With RPBE on rescaled r2SCAN geometries, we obtain for C trapped at a vacancy of Ta in Si2Ta (#180) (C next to 4 Si) (remark: not checked against measurements) a binding energy of interstitial C to the vacancy (positive if they attract, without zero-point energy) of 0.93 eV and a binding energy of interstitial C to the vacancy (positive if they attract, with zero-point energy from r2SCAN) of 0.95 eV.
Calculations on C trapped at a vacancy of Mo in MoN (#62) (C next to 1 N, host N displaced off the lattice sites) with DFT-r2SCAN (remark: not checked against measurements) yield a binding energy of interstitial C to the vacancy (positive if they attract, without zero-point energy) of 0.76 eV and a binding energy of interstitial C to the vacancy (positive if they attract, with zero-point energy) of 0.74 eV.
Calculations on C trapped at a vacancy of Al in Ru2Al3 (I4/mmm) (the lowest of the inequivalent Al sites, C next to 4 Ru and 1 Al) with PBEsol on rescaled r2SCAN geometries (remark: not checked against measurements) yield a binding energy of interstitial C to the vacancy (positive if they attract, without zero-point energy) of 2.26 eV and a binding energy of interstitial C to the vacancy (positive if they attract, with zero-point energy from r2SCAN) of 2.27 eV.